DFT results

Zn2SnO4 (P4122) with 25% Ta substitution for Sn (3.1×10²¹ cm⁻³), neutral dopants in a periodic supercell, undoped r2SCAN lattice parameters, without SOC by LAK on r2SCAN geometries (remark: not checked against measurements) -> doping-induced shift of the lowest sublevel of the split valence band edge -0.346 eV, SW of the lowest VBM sublevel 20 %, energy of the second-lowest VBM-derived level in the doped crystal relative to the undoped VBM -0.120 eV, second-lowest-sublevel spectral weight of the split valence band edge Ev 53 %, shift of the third-lowest valence-band-edge sublevel upon doping 0.070 eV, SW of the third-lowest valence-band-edge sublevel 22 %
cubic SrTiO3 (Pm-3m) with W on 12.5% of the Ti sites (2.1×10²¹ cm⁻³), periodic array of neutral dopants, at the undoped r2SCAN lattice, no spin-orbit coupling by HSE06 on r2SCAN geometries (remark: not checked against measurements) -> change in energy with doping of the lowest level split from the top of the valence band, for minority spin -0.369 eV, minority-spin spectral weight of the lowest VBM sublevel 27 %, doping-induced energy shift of the second-lowest VBM sublevel, minority spin -0.170 eV, spectral weight of the second-lowest minority-spin level derived from the valence-band edge 72 %
S-doped 4H-SiC (P6₃mc, 3.0×10²¹ cm⁻³, 6.25% of Si sites substituted), dopants: neutral and periodic, site: quasi-cubic, neighbors: 4 C, lattice: undoped r2SCAN, site symmetry: m, SOC: off by LAK on r2SCAN geometries (remark: not checked against measurements) -> doping-induced shift of the lowest sublevel of the split valence band edge -0.067 eV, SW of the lowest VBM sublevel 43 %, energy of the second-lowest VBM-derived level in the doped crystal relative to the undoped VBM 0.180 eV, second-lowest-sublevel spectral weight of the split valence band edge Ev 37 %
phosphorus-doped In2O3 (Ia-3) with [P_In] = 1.9×10²¹ cm⁻³ (6.25% of that sublattice), neutral dopant in a periodic supercell, site coordinated by 6 O, undoped r2SCAN lattice parameters, site symmetry 2, without SOC by TASK on r2SCAN geometries (remark: not checked against measurements; the host is distorted throughout the cell; the valence band edge is ill-defined) -> doping-induced shift of the lowest sublevel of the split valence band edge -0.685 eV, SW of the lowest VBM sublevel 7 %, energy of the second-lowest VBM-derived level in the doped crystal relative to the undoped VBM -0.424 eV, second-lowest-sublevel spectral weight of the split valence band edge Ev 19 %, shift of the third-lowest valence-band-edge sublevel upon doping -0.259 eV, SW of the third-lowest valence-band-edge sublevel 11 %
GaN (space group P63mc) doped with 2.7×10²¹ cm⁻³ P (6.25% of the N sublattice), neutral dopants in a periodic supercell, undoped r2SCAN lattice parameters, without SOC by LAK on r2SCAN geometries (remark: not checked against measurements; the valence band edge is ill-defined) -> doping-induced shift of the lowest sublevel of the split valence band edge -0.246 eV, SW of the lowest VBM sublevel 53 %, energy of the second-lowest VBM-derived level in the doped crystal relative to the undoped VBM 0.769 eV, second-lowest-sublevel spectral weight of the split valence band edge Ev 40 %
Zn2SnO4 (P4122) with 25% Si substitution for Sn (3.1×10²¹ cm⁻³), neutral dopants in a periodic supercell, undoped r2SCAN lattice parameters, without SOC by TASK on r2SCAN geometries (remark: not checked against measurements) -> doping-induced shift of the lowest sublevel of the split valence band edge -0.028 eV, SW of the lowest VBM sublevel 27 %, energy of the second-lowest VBM-derived level in the doped crystal relative to the undoped VBM 0.071 eV, second-lowest-sublevel spectral weight of the split valence band edge Ev 45 %, shift of the third-lowest valence-band-edge sublevel upon doping 0.262 eV, SW of the third-lowest valence-band-edge sublevel 20 %
SiGe (F-43m) at a substitutional Cd doping level of 3.7×10²⁰ cm⁻³ (Si-site dopant fraction x = 1.56%), ordered alloy supercell, periodic charge-neutral doping, pristine r2SCAN lattice constants, SOC not included by LAK on r2SCAN geometries (remark: not checked against measurements; its carriers are neither clearly free nor bound; the valence band edge is ill-defined) -> change in energy with doping of the lowest level split from the top of the valence band, for minority spin -0.195 eV, minority-spin spectral weight of the lowest VBM sublevel 59 %, doping-induced energy shift of the second-lowest VBM sublevel, minority spin 0.456 eV, spectral weight of the second-lowest minority-spin level derived from the valence-band edge 39 %
nitrogen-doped 2H-MoTe2 (P63/mmc) at a doping concentration of 1.6×10²¹ cm⁻³ (6.25% of Te sites), layered bulk crystal, periodic neutral dopants, pristine r2SCAN+rVV10 cell, no SOC by HSE06 on r2SCAN+rVV10 geometries (remark: not checked against measurements) -> doping-induced shift of the lowest sublevel of the split valence band edge -0.334 eV, SW of the lowest VBM sublevel 64 %, energy of the second-lowest VBM-derived level in the doped crystal relative to the undoped VBM 1.583 eV, second-lowest-sublevel spectral weight of the split valence band edge Ev 11 %, shift of the third-lowest valence-band-edge sublevel upon doping 1.978 eV, SW of the third-lowest valence-band-edge sublevel 11 %
nitrogen-doped diamond (Fd-3m, 3.12% of C sites substituted, 5.5×10²¹ cm⁻³), ordered neutral dopants, r2SCAN lattice parameters of the pristine host, site symmetry 3m, spin-orbit coupling neglected by r2SCAN meta-GGA (remark: not checked against measurements) -> change in energy with doping of the lowest level split from the top of the valence band, for minority spin -0.205 eV, minority-spin spectral weight of the lowest VBM sublevel 65 %, doping-induced energy shift of the second-lowest VBM sublevel, minority spin 0.301 eV, spectral weight of the second-lowest minority-spin level derived from the valence-band edge 29 %
HfS2 (P-3m1) with P on 1.04% of the S sites (3.1×10²⁰ cm⁻³), layered bulk crystal, periodic neutral dopants, pristine r2SCAN+rVV10 cell, no SOC by r2SCAN on r2SCAN+rVV10 geometries (remark: not checked against measurements) -> change in energy with doping of the lowest level split from the top of the valence band, for minority spin -0.209 eV, minority-spin spectral weight of the lowest VBM sublevel 11 %, doping-induced energy shift of the second-lowest VBM sublevel, minority spin -0.017 eV, spectral weight of the second-lowest minority-spin level derived from the valence-band edge 68 %, doping-induced shift of the third-lowest split valence-band-edge level in the minority-spin channel 0.523 eV, minority-spin VB-edge spectral weight in the third-lowest split level 16 %
oxygen-doped 3C-SiC (F-43m) with [O_Si] = 7.6×10²⁰ cm⁻³ (1.56% of that sublattice), periodically arranged neutral dopants, cell fixed to the undoped r2SCAN one, site point group mm2, spin-orbit interaction omitted by LAK on r2SCAN geometries (remark: not checked against measurements) -> change in energy with doping of the lowest level split from the top of the valence band, for minority spin -0.036 eV, minority-spin spectral weight of the lowest VBM sublevel 32 %, doping-induced energy shift of the second-lowest VBM sublevel, minority spin 0.020 eV, spectral weight of the second-lowest minority-spin level derived from the valence-band edge 32 %, doping-induced shift of the third-lowest split valence-band-edge level in the minority-spin channel 0.128 eV, minority-spin VB-edge spectral weight in the third-lowest split level 25 %
Ge (Fd-3m) with Cd on 1.56% of the Ge sites (6.8×10²⁰ cm⁻³), periodic array of neutral dopants, at the undoped r2SCAN lattice, no spin-orbit coupling, conduction band edge taken at L by LAK on r2SCAN geometries (remark: not checked against measurements) -> doping-induced shift of the lowest sublevel of the split valence band edge -0.612 eV, SW of the lowest VBM sublevel 21 %, energy of the second-lowest VBM-derived level in the doped crystal relative to the undoped VBM 0.308 eV, second-lowest-sublevel spectral weight of the split valence band edge Ev 77 %